DFT results

Task: estimate the PBEsol+D3(BJ) result for B2Cu2S3Se [C2, no. 5].
Answer: orientationally averaged effective hole mass (harmonic average) 0.488 m₀

Task: estimate the DFT (PBEsol) result for MgCd2HgS4 [I-42m].
Answer: orientationally averaged effective hole mass (harmonic average) 0.399 m₀, polycrystalline shear modulus in the Voigt-Reuss-Hill approximation 17.17 GPa, VRH-averaged elastic modulus E 47.02 GPa, C11 71.99 GPa and C12 53.31 GPa